1. Ni2SiO4 spinel: r²SCANh enthalpy of formation -2.17 eV atom⁻¹ [experiment: formation enthalpy = -328 kcal/mol (spinel, 298 K)]
2. vacancy-ordered double perovskite Cs2SnI6, based on the r²SCAN-rVV10 crystal structure: B3LYP calculated electronic band gap 1.08 eV